Simulation summary

PBEsol predicts that orthorhombic LaY2Ag6Al6 (Fmmm, no. 69) has a density of states within about 0.4 eV of the Fermi level of 0.524 states/eV per atom and an energy of mixing from YAg2Al2 and LaAg2Al2 in the I4/mmm structure of 0.295 meV/atom.

r2SCAN gives cubic Ba2ZrRuO6 (Fm-3m, no. 225) a density of states within about 0.4 eV of the Fermi level of 0.249 states/eV per atom, a spin polarisation near the Fermi level of -99.53 % and a largest spin moment on one atom of 1.267 μB.

LDA gives Mg on the Al site in Ta3AlC2 MAX phase (doped with 25% magnesium) a density of states within about 0.4 eV of the Fermi level of 0.298 states/eV per atom.

r2SCAN gives a neutral vacant Hf site (next to 3 C and 3 N) in monoclinic ordered Hf1.5Zr0.5CN (C2/m, no. 12) (periodic cell with 32 atoms) a density of states within about 0.4 eV of the Fermi level of 0.170 states/eV per atom.

OFR2 gives Zn on the Fe site (site 2 of 5) in trigonal Fe5Co (P-3m1, no. 164) (doped with 10% zinc) (remark: doubtful: the cells may be in different spin or electronic states, so their differences needn't come from the stated change) a density of states within about 0.4 eV of the Fermi level of 1.105 states/eV per atom.

OFR2 gives a neutral Y antisite on the In site in orthorhombic Y5InAl2 (Fmmm, no. 69) (periodic cell with 32 atoms) a density of states within about 0.4 eV of the Fermi level of 1.194 states/eV per atom.

GAM predicts that Au on the Ni site in orthorhombic NiCuGa4 (Fmmm, no. 69) (1 of 4 replaced) has a density of states within about 0.4 eV of the Fermi level of 0.406 states/eV per atom.

PBEsol predicts that orthorhombic Ca2MgPt4Ge3 (C222, no. 21) has a density of states within about 0.4 eV of the Fermi level of 0.503 states/eV per atom.

r2SCAN+rVV10 predicts that tetragonal Ag2Cu3 (P4/nmm, no. 129) has a density of states within about 0.4 eV of the Fermi level of 0.283 states/eV per atom.

PBEsol gives HfTa3C4 (I4/mmm) a density of states within about 0.4 eV of the Fermi level of 0.287 states/eV per atom.

r2SCAN predicts that hexagonal BaAg2Sn3 (P6/mmm, no. 191) has a density of states within about 0.4 eV of the Fermi level of 0.373 states/eV per atom.

r2SCAN+rVV10 gives a neutral Ir vacancy in Ir4Ni5 (I4/mmm) (27-atom cell) a density of states within about 0.4 eV of the Fermi level of 1.415 states/eV per atom.

LDA gives triclinic TiAlV2C4 (P-1, no. 2) a density of states within about 0.4 eV of the Fermi level of 0.339 states/eV per atom.

PBEsol gives orthorhombic Cr2Ir3Rh9Pd2 (Fmm2, no. 42) a density of states within about 0.4 eV of the Fermi level of 1.115 states/eV per atom, a spin polarisation near the Fermi level of 8.49 %, a largest spin moment on one atom of 0.856 μB and an energy of mixing from CrRh6Pd and CrIr6Pd in the P4/mmm structure of -8.981 meV/atom.

PBEsol gives Zn on the In site in cubic MgCu4In (F-43m, no. 216) (1 of 4 replaced) a density of states within about 0.4 eV of the Fermi level of 0.396 states/eV per atom.

r2SCAN+rVV10 predicts that orthorhombic Cu2ZnO3 (Pmmn, no. 59) has a density of states within about 0.4 eV of the Fermi level of 0.325 states/eV per atom.

HSE06 predicts that a neutral vacant Nb site in tetragonal Nb2Rh3Zn (P4/mmm, no. 123) (periodic cell with 24 atoms) has a density of states within about 0.4 eV of the Fermi level of 0.494 states/eV per atom.

rMS-RPBEl predicts that triclinic Ta3Ti2VC6 (P-1, no. 2) has a density of states within about 0.4 eV of the Fermi level of 0.346 states/eV per atom.

LDA predicts that tetragonal Hf3Te2 (I4/mmm, no. 139) has a density of states within about 0.4 eV of the Fermi level of 0.642 states/eV per atom.

PBEsol gives Au substituting for Ag in Ti2AgAl3 (C2/m) (1 in 6) a density of states within about 0.4 eV of the Fermi level of 0.522 states/eV per atom.

HSE06 predicts that Zn substituting for In in InAl2C (P63/mmc) (1 in 8) has a density of states within about 0.4 eV of the Fermi level of 0.147 states/eV per atom.

PBEsol predicts that Sr on the Ba site in monoclinic BaGe6 (P21/m, no. 11) (1 of 4 replaced) has a density of states within about 0.4 eV of the Fermi level of 0.310 states/eV per atom.

r2SCAN gives rhombohedral TiNi3Si8 (R-3m, no. 166) a density of states within about 0.4 eV of the Fermi level of 0.354 states/eV per atom.

vdW-DF2 predicts that orthorhombic Ta2Rh5Ni (Pbam, no. 55) has a density of states within about 0.4 eV of the Fermi level of 0.654 states/eV per atom.

PBEsol predicts that neutral interstitial O in rhombohedral TiW (R3, no. 146) (periodic cell with 32 atoms) (remark: doubtful: the average over energy may be far from the value at the Fermi level itself, and can even change the other way) has a density of states within about 0.4 eV of the Fermi level of 1.021 states/eV per atom.

r2SCAN+rVV10 predicts that Si on the Cr site (6-fold site) in C14 TiCr2 (1 of 24 replaced) has a density of states within about 0.4 eV of the Fermi level of 0.727 states/eV per atom.

r2SCAN+rVV10 predicts that a neutral vacant Te site (site 3 of 7) in monoclinic Nb3WSeTe7 (Cm, no. 8) (periodic cell with 36 atoms) has a density of states within about 0.4 eV of the Fermi level of 0.718 states/eV per atom.

r2SCAN gives orthorhombic FeCoPt (Cmcm, no. 63) a density of states within about 0.4 eV of the Fermi level of 0.429 states/eV per atom, a spin polarisation near the Fermi level of -39.01 % and a largest spin moment on one atom of 3.085 μB.

r2SCAN predicts that Nb on the Hf site (13-fold site) in tetragonal Hf4RhZn (P4/mmm, no. 123) (1 of 16 replaced) has a density of states within about 0.4 eV of the Fermi level of 0.598 states/eV per atom.

HSE12s predicts that Si on the Ni site in L12 Ni3Ge (1 of 24 replaced) has a density of states within about 0.4 eV of the Fermi level of 0.344 states/eV per atom.

r2SCAN predicts that Mg on the Hf site in rock-salt hafnium monocarbide (Fm-3m, no. 225) (1 of 16 replaced) has a density of states within about 0.4 eV of the Fermi level of 0.229 states/eV per atom.

PBEsol gives tetragonal AgSn4Sb5 (I4/mmm, no. 139) a density of states within about 0.4 eV of the Fermi level of 0.498 states/eV per atom.